First-principles data

compound	symmetry	case	theory	remark	ΔEf [eV]
trigonal Ga6P2AsSb3	No. 156	neutral Sb-on-P antisite defect (SbP) (site 1 of 2), 36 atoms per supercell, pure elements as reference	LDA	doubtful: it includes the strain energy of another functional's geometry	0.18
monoclinic Sb2SeTe2	No. 11	neutral Se vacancy (VSe), 40 atoms per supercell, pure elements as reference	HSE06+D3(BJ)	doubtful: it includes the strain energy of another functional's geometry	1.86
monoclinic vanadium platinum sulfide (VPtS4)	No. 12	neutral Pt vacancy (Vac_Pt), 36 atoms per supercell, pure elements as reference	SevenNet-l3i5 (machine-learned potential)	doubtful: it includes the strain energy of another functional's geometry	2.37
tetragonal calcium palladium nickel arsenide (Ca2Pd3NiAs4)	No. 115	neutral Ni self-interstitial (Ni_i), 30 atoms per supercell, pure elements as reference	PBEsol	-	0.89
tetragonal intermetallic Ca2PdIn	No. 123	neutral Ca-on-Pd antisite defect (CaPd), 32 atoms per supercell, pure elements as reference	HSE06	doubtful: it includes the strain energy of another functional's geometry	2.62
monoclinic indium aluminum arsenide (In3Al2As5)	No. 12	neutral As vacancy (VAs) (site 1 of 3), 30 atoms per supercell, pure elements as reference	r2SCAN+rVV10	-	0.23
orthorhombic iridium copper boride (IrCuB)	No. 43	neutral Cu self-interstitial (Cu_i), 24 atoms per supercell, pure elements as reference	optB88-vdW	doubtful: it includes the strain energy of another functional's geometry	1.85
tetragonal barium magnesium palladium antimonide (Ba2MgPd4Sb3)	No. 115	neutral interstitial B (B_i), 30 atoms per supercell, pure elements as reference	r²SCAN	-	2.35
monoclinic hafnium zirconium nitride (Hf3Zr4N7)	No. 12	neutral interstitial C (C_i), 42 atoms per supercell, pure elements as reference	LDA	doubtful: it includes the strain energy of another functional's geometry	3.77
orthorhombic yttrium nickel germanide (YNiGe)	No. 62	neutral Ge vacancy (VGe), 24 atoms per supercell, pure elements as reference	PET-OMat-S (machine-learned potential)	-	2.72
orthorhombic Si5C7	No. 25	neutral Si-on-C antisite defect (SiC) (site 6 of 7), supercell of 48 atoms, under silicon-rich conditions	r²SCAN	-	1.66
ZrWMoS6	-	neutral Mo-on-S antisite (next to 2 Mo and 1 W) in a sheet, 27-atom cell, from the pure elements	mBEEF	doubtful: it includes the strain energy of another functional's geometry	3.40